With HSE06 + spin-orbit coupling, we obtain for ordered In₀.₁₂₅Ga₀.₈₇₅Sb (F4̄3m, no. 216) a Seebeck coefficient S of the undoped material at room temperature of -527 uV/K, a Seebeck coefficient S of the undoped material at 600 K of -248 uV/K and a Seebeck coefficient S of the undoped material at 900 K of -177 uV/K.